Calculated properties

monoclinic Pb5STe4 (C2/m) by HSE → calculated widest gap near the Fermi level 1.050 eV, calculated gap between filled and empty levels 1.050 eV
(11-20)-oriented trigonal PbSn2S3 surface (P-3m1), 4.1 Å thick film by sX-LDA → ionization potential 5.17 eV